DFT results

NbNi2B4 (Immm) was studied in r2SCAN, where its interband ε2 (3 eV) equals 14 and its interband ε2 (5 eV) equals 11. Within r2SCAN, La2Ni3AlGe4 (P-4m2) is found to have a reflectance (450 nm) of 46 %, a reflectance (550 nm) of 45 %, a reflectance (633 nm) of 46 % and a reflectance (650 nm) of 47 %. K2Zn2Be2Si3O11 (Imma) was studied in HSE06, where its calculated least direct gap equals 5.53 eV and its calculated band gap with spin-orbit coupling equals 5.53 eV. Within r2SCAN, Zr2TiZnN (P4/mmm) is found to have a formation energy of -0.95 eV/atom.